Computed values

surface-hydroxylated m-HfO<sub>2</sub>(-111) (2.3 OH_t and 2.3 OH_br per nm²), surface Hf atom (bonded to 6 O, and to Se of the adsorbate; 1.7 Å below the adsorbate-free surface's top heavy atom) beside reacted H2Se (split into HSe (on Hf) and H (on O)), areal coverage of 0.76 per square nanometer by r2SCAN on r2SCAN+rVV10 geometries (remark: other products may be lower) => Bader effective charge of hafnium in the ground state 2.61 e, QTAIM charge of Hf in the presence of the core hole, including the hole's charge 2.68 e